Simulation summary

Within vdW-DF-C09, CdHfMoO₆ [No. 149] is found to have a directionally averaged hole effective mass (harmonic mean) of 1.141 m0, a Voigt–Reuss–Hill shear modulus of 53.09 GPa, a Hill-averaged Young's modulus of 140.8 GPa, an elastic stiffness coefficient c11 of 282.6 GPa and an elastic stiffness coefficient c12 of 158.5 GPa.
Within DFT-PBE, CaMg₂Sb₂ [No. 164] (uniaxial strain ε = -1.2% along [11̄00]) is found to have a directionally averaged hole effective mass (harmonic mean) of 0.212 m0, a strain energy of 0.863 meV atom⁻¹ and a tension-positive uniaxial stress of -0.784 GPa.
Within DFT-PBEsol, SiGeAs₂O [No. 4] is found to have a directionally averaged hole effective mass (harmonic mean) of 0.466 m0.
Within DFT-PBEsol, InYAl₂N₄ [No. 111] is found to have a directionally averaged hole effective mass (harmonic mean) of 1.339 m0, a Voigt–Reuss–Hill shear modulus of 54.84 GPa, a Hill-averaged Young's modulus of 147.2 GPa, an elastic stiffness coefficient c11 of 196.9 GPa and an elastic stiffness coefficient c12 of 130.6 GPa.
ScB₂N₃ [No. 12] was studied in rev-vdW-DF2 (remark: doubtful: the cells may differ in a second way, such as a distortion that only some of them made, so their differences needn't come from the stated change), where its directionally averaged hole effective mass (harmonic mean) equals 2.011 m0.
Experiment gives SiC (phase not stated) a hole mass of 1 m_e (mean value). 8H-SiC [No. 186] was studied in revPBE, where its directionally averaged hole effective mass (harmonic mean) equals 0.630 m0.
LiMg₆InO₈ [No. 123] (+1.5% (110) biaxial strain) was studied in DFT-PBE (remark: doubtful), where its directionally averaged hole effective mass (harmonic mean) equals 1.481 m0.
Within DFT (LDA), Ge₅SiN₈ [No. 166] (uniaxial strain ε = -3.6% along [11̄00]) (remark: doubtful) is found to have a directionally averaged hole effective mass (harmonic mean) of 0.803 m0.